DFT results

| Formula | Case | Method | Remark | Initial-state chemical shift of the Ga 1s binding energy from its mean in the defect-free film [eV] | Initial-state Ga 1s core-level binding energy shift relative to the same atom in the defect-free structure [eV] |
|---|---|---|---|---|---|
| low-density amorphous InGaZnO4 (5.53 g/cm³) | Ga atom (with a share of the trapped electrons; neighbours O at 1.88, 1.92 and 1.95 Å; nearest metal Zn at 2.44 Å; 4.25 Å from the defect) at an O vacancy holding one H (charge -1; as H on metal; the missing O was bonded to 2 In and 1 Zn; nearest metals In at 2.0 Å, In at 2.1 Å, Zn at 2.7 Å, Zn at 3.5 Å and In at 3.6 Å) | r2SCAN | not checked against measurements; a learned potential made the glass; it may ionize in a larger cell; metals trap two of the electrons, and in HSE06 such forms are almost never as stable as charge +1; without the cell's charged background, about 0.2 eV higher per unit of positive charge; with the core hole its sign may differ | -0.36 | -0.18 |